| formula | space group | system | theory | result |
|---|---|---|---|---|
| HfZrRh₂Sb₂ (hafnium zirconium rhodium antimonide) | P4̄m2 | - | r2SCAN | ρ 9.64 g/cm^3; formation energy ΔE_cp relative to the most competing phases 0 meV per atom; E_coh per atom 5.77 eV atom⁻¹ |
| Ca2PtInGaAs3 | P-6m2 | (20-23) surface | r2SCAN+rVV10 | surface formation energy 1.00 J/m² |
| scandium disilicide (ScSi₂) | Cmcm | - | r2SCAN | E_form -0.51 eV atom⁻¹ |
| AgGaGe₂P₄ | I4̄ | temperature: 300, grain: 50 | Boltzmann equation in PET-MAD, on a structure that the potential relaxed and DFT didn't | relative coherence contribution to the lattice thermal conductivity at room temperature (BTE, machine-learned potential) 0.66 %; four-phonon scattering fraction for heat-carrying phonons at room temperature (BTE, MLIP) 10.7 %; phonon MFP at 50% of cumulative κ_L at room temperature from the Boltzmann transport equation with an MLIP 155.7 nm; κ_lat (a axis, 300 K, MLIP-BTE) 13.62 W m-1 K-1; phononic thermal conductivity κ_ph parallel to the crystallographic b axis at room temperature from the BTE with a machine learning potential (MLP) 13.62 W m-1 K-1; c-axis κ_lat at room temperature from Boltzmann transport with a machine-learned force field 11.27 W m-1 K-1 |